{"compound": "amorphous indium gallium zinc oxide with an atomic ratio of In:Ga:Zn = 3:1:1", "system": "In atom (bonded to 5 O; 2.62 Å from the defect) at interstitial H (charge -1; as a hydroxyl; nearest metals Zn at 2.5 Å, In at 2.6 Å, In at 2.6 Å, Ga at 2.6 Å and In at 2.9 Å)", "method": "r2SCAN meta-GGA", "remark": "such values missed their lab check, which had only other elements; a learned potential made the glass; metals trap two of the electrons, and in HSE06 such forms are almost never as stable as charge +1; includes a lasting rearrangement of the glass", "¹¹⁵In quadrupolar coupling constant C_Q [MHz]": -345, "asymmetry parameter of the nuclear quadrupole interaction": 0.29}
{"compound": "amorphous indium gallium oxide with an atomic In:Ga ratio of 2:1", "system": "In atom (bonded to 6 O; 3.44 Å from the defect) at an O vacancy holding one H (charge +1; as H on metal; the missing O was bonded to 4 In; nearest metals In at 2.0 Å, In at 2.2 Å, In at 2.3 Å, In at 2.6 Å and In at 3.6 Å)", "method": "r2SCAN meta-GGA", "remark": "such values missed their lab check, which had only other elements; a learned potential made the glass", "¹¹⁵In quadrupolar coupling constant C_Q [MHz]": -185, "asymmetry parameter of the nuclear quadrupole interaction": 0.23}
{"compound": "amorphous indium zinc oxide with an atomic In:Zn ratio of 5:1", "system": "In atom (neighbours O at 2.06, 2.11, 2.13 and 2.17 Å; H at 1.89 Å; nearest metal Zn at 2.99 Å; 1.89 Å from the defect) at an O vacancy holding one H (charge +1; as H on metal; the missing O was bonded to 3 In and 1 Zn; nearest metals In at 2.1 Å, In at 2.2 Å, In at 2.6 Å, Zn at 3.3 Å and In at 3.4 Å)", "method": "LAK on r2SCAN geometries", "remark": "such values missed their lab check, which had only other elements; a learned potential made the glass", "¹¹⁵In quadrupolar coupling constant C_Q [MHz]": 237, "asymmetry parameter of the nuclear quadrupole interaction": 0.38}
{"compound": "amorphous indium gallium zinc oxide with an atomic ratio of In:Ga:Zn = 2:3:1", "system": "In atom (bonded to 5 O; 3.22 Å from the defect) at an O vacancy (charge 0; the missing O was bonded to 1 In and 2 Ga; nearest metals Ga at 1.7 Å, Ga at 1.8 Å, In at 2.6 Å, In at 3.2 Å and Zn at 3.5 Å)", "method": "HSE06 on r2SCAN geometries", "remark": "such values missed their lab check, which had only other elements; a learned potential made the glass", "¹¹⁵In quadrupolar coupling constant C_Q [MHz]": 137}
{"compound": "amorphous indium gallium oxide with an atomic In:Ga ratio of 1:1", "system": "In atom (bonded to 5 O; 3.31 Å from the defect) at interstitial H (charge -1; as H on metal; nearest metals Ga at 1.5 Å, Ga at 1.7 Å, Ga at 2.9 Å, In at 3.0 Å and In at 3.3 Å)", "method": "LAK on r2SCAN geometries", "remark": "such values missed their lab check, which had only other elements; a learned potential made the glass; usually not the lowest form at this charge; the sign means little, as η is near 1", "¹¹⁵In quadrupolar coupling constant C_Q [MHz]": -141}
{"compound": "amorphous indium gallium zinc oxide with an atomic ratio of In:Ga:Zn = 3:1:2", "system": "In atom (neighbours O at 2.05, 2.16, 2.23 and 2.23 Å; H at 1.87 Å; nearest metal Zn at 3.13 Å; 1.87 Å from the defect) at an O vacancy with one H 3.6 Å away (charge -1; as H on metal; the missing O was bonded to 3 In and 1 Ga; the metals nearest to the vacant site are Zn at 1.5 Å, Ga at 1.6 Å, In at 2.5 Å, Zn at 2.8 Å and Zn at 3.5 Å)", "method": "LAK on r2SCAN geometries", "remark": "such values missed their lab check, which had only other elements; a learned potential made the glass; it may ionize in a larger cell; metals trap two of the electrons, and in HSE06 such forms are almost never as stable as charge +1; the sign means little, as η is near 1", "¹¹⁵In quadrupolar coupling constant C_Q [MHz]": -133, "asymmetry parameter of the nuclear quadrupole interaction": 0.90}
{"compound": "amorphous indium zinc oxide with an atomic In:Zn ratio of 1:2", "system": "In atom (neighbours O at 2.08, 2.12, 2.14 and 2.18 Å; H at 1.87 Å; nearest metal In at 3.10 Å; 1.87 Å from the defect) at an O vacancy holding two H (charge +2; as one H on metal and a hydroxyl; the missing O was bonded to 2 In and 2 Zn; nearest metals In at 2.1 Å, Zn at 2.1 Å, Zn at 2.4 Å, In at 2.8 Å and Zn at 3.0 Å)", "method": "HSE06 on r2SCAN geometries", "remark": "such values missed their lab check, which had only other elements; a learned potential made the glass", "¹¹⁵In quadrupolar coupling constant C_Q [MHz]": 278, "asymmetry parameter of the nuclear quadrupole interaction": 0.23}
{"compound": "amorphous indium gallium zinc oxide with an atomic ratio of In:Ga:Zn = 2:1:1", "system": "In atom (with a share of the trapped electrons; neighbours O at 2.11, 2.18, 2.24, 2.33 and 2.38 Å; nearest metal Ga at 2.65 Å; 1.95 Å from the defect) at an O vacancy with one H 2.9 Å away (charge -1; as H on metal; the missing O was bonded to 2 In, 1 Ga and 1 Zn; the metals nearest to the vacant site are Ga at 1.6 Å, In at 1.9 Å, Zn at 2.3 Å, In at 2.3 Å and Zn at 3.0 Å)", "method": "r2SCAN meta-GGA", "remark": "such values missed their lab check, which had only other elements; a learned potential made the glass; it may ionize in a larger cell; metals trap two of the electrons, and in HSE06 such forms are almost never as stable as charge +1", "¹¹⁵In quadrupolar coupling constant C_Q [MHz]": -166, "asymmetry parameter of the nuclear quadrupole interaction": 0.52}
{"compound": "amorphous indium gallium oxide with an atomic In:Ga ratio of 3:1", "system": "In atom (bonded to 5 O; 3.86 Å from the defect) at an O vacancy (charge 0; the missing O was bonded to 2 In and 2 Ga; nearest metals Ga at 1.5 Å, Ga at 1.7 Å, In at 2.5 Å, In at 2.7 Å and In at 3.6 Å)", "method": "HSE06 on r2SCAN geometries", "remark": "such values missed their lab check, which had only other elements; a learned potential made the glass", "¹¹⁵In quadrupolar coupling constant C_Q [MHz]": 246}
{"compound": "non-crystalline In2O3", "system": "In atom (bonded to 5 O; 2.83 Å from the defect) at interstitial H (charge +1; as a hydroxyl; nearest metals In at 2.4 Å, In at 2.7 Å, In at 2.7 Å, In at 2.8 Å and In at 2.8 Å)", "method": "LAK on r2SCAN geometries", "remark": "such values missed their lab check, which had only other elements; a learned potential made the glass", "¹¹⁵In quadrupolar coupling constant C_Q [MHz]": 158}
{"compound": "amorphous In-Ga-Zn oxide (In:Ga:Zn = 5:1:6)", "system": "In atom (with a share of the trapped electrons; neighbours O at 2.11, 2.12 and 2.20 Å; nearest metal Zn at 3.06 Å; 1.71 Å from the defect) at an O vacancy with one H 2.7 Å away (charge -1; as H on metal; the missing O was bonded to 2 In and 2 Zn; the metals nearest to the vacant site are In at 1.7 Å, Zn at 1.9 Å, In at 2.0 Å, Zn at 2.7 Å and Ga at 3.6 Å)", "method": "LAK on r2SCAN geometries", "remark": "such values missed their lab check, which had only other elements; a learned potential made the glass; it may ionize in a larger cell; metals trap two of the electrons, and in HSE06 such forms are almost never as stable as charge +1", "¹¹⁵In quadrupolar coupling constant C_Q [MHz]": -349, "asymmetry parameter of the nuclear quadrupole interaction": 0.35}
{"compound": "amorphous indium gallium zinc oxide with an atomic ratio of In:Ga:Zn = 2:1:3", "system": "In atom (bonded to 5 O; to 6 O without the defect; 2.63 Å from the defect) at an O vacancy holding one H (charge +1; as H on metal; the missing O was bonded to 3 In; nearest metals In at 2.1 Å, In at 2.2 Å, In at 2.6 Å, Ga at 2.7 Å and Ga at 3.2 Å)", "method": "HSE06 on r2SCAN geometries", "remark": "such values missed their lab check, which had only other elements; a learned potential made the glass", "¹¹⁵In quadrupolar coupling constant C_Q [MHz]": 282}
{"compound": "amorphous InGaZnO4 (cooled at 270 K/ps)", "system": "In atom (with a share of the trapped electrons; neighbours O at 2.14, 2.20, 2.23 and 2.23 Å; nearest metal Zn at 2.58 Å; 1.97 Å from the defect) at an O vacancy with one H 3.0 Å away (charge -1; as H on metal; the missing O was bonded to 1 In, 1 Ga and 1 Zn; the metals nearest to the vacant site are Zn at 1.6 Å, In at 2.0 Å, Ga at 2.5 Å, Zn at 3.1 Å and Zn at 3.5 Å)", "method": "HSE06 on r2SCAN geometries", "remark": "such values missed their lab check, which had only other elements; a learned potential made the glass; it may ionize in a larger cell; metals trap two of the electrons, and in HSE06 such forms are almost never as stable as charge +1; includes a lasting rearrangement of the glass", "¹¹⁵In quadrupolar coupling constant C_Q [MHz]": 387, "asymmetry parameter of the nuclear quadrupole interaction": 0.62}
{"compound": "amorphous indium gallium zinc oxide with an atomic ratio of In:Ga:Zn = 5:1:3", "system": "In atom (bonded to 5 O; 3.90 Å from the defect) at an O vacancy holding two H (charge +2; as one H on metal and a hydroxyl; the missing O was bonded to 2 In, 1 Ga and 1 Zn; nearest metals In at 2.2 Å, Zn at 2.2 Å, In at 2.3 Å, Ga at 2.3 Å and In at 3.4 Å)", "method": "LAK on r2SCAN geometries", "remark": "such values missed their lab check, which had only other elements; a learned potential made the glass", "¹¹⁵In quadrupolar coupling constant C_Q [MHz]": -155}
{"compound": "amorphous indium gallium zinc oxide with an atomic ratio of In:Ga:Zn = 1:4:1", "system": "In atom (bonded to 6 O; 2.76 Å from the defect) at interstitial H (charge +1; as a hydroxyl; nearest metals Ga at 2.2 Å, Zn at 2.4 Å, Ga at 2.7 Å, In at 2.8 Å and In at 2.9 Å)", "method": "r2SCAN meta-GGA", "remark": "such values missed their lab check, which had only other elements; a learned potential made the glass", "¹¹⁵In quadrupolar coupling constant C_Q [MHz]": 127, "asymmetry parameter of the nuclear quadrupole interaction": 0.49}
{"compound": "amorphous indium gallium oxide with an atomic In:Ga ratio of 1:2", "system": "In atom (bonded to 5 O at 2.08 to 2.24 Å), pristine structure from quench run 5", "method": "r2SCAN meta-GGA", "remark": "such values missed their lab check, which had only other elements; a learned potential made the glass", "¹¹⁵In quadrupolar coupling constant C_Q [MHz]": -143, "asymmetry parameter of the nuclear quadrupole interaction": 0.65}